Calculated properties

CsTlCl3 (Fm-3m) by SCAN -> electron band mass 0.30 m0
orthorhombic KLaSb (potassium lanthanum antimonide) (Imm2) by PBEsol -> D(E) averaged from about 0.4 eV below to about 0.4 eV above EF 0.658 states/eV per atom
monoclinic ordered SnS1.5Te0.5 (C2) by GLLB-SC (remark: doubtful) -> harmonic average of the effective mass of holes over crystal directions 0.761 m0
tetragonal intermetallic AuCuSn (I4/mmm) by LDA (remark: doubtful: it includes the strain energy of another functional's geometry) -> ΔEf -0.12 eV per atom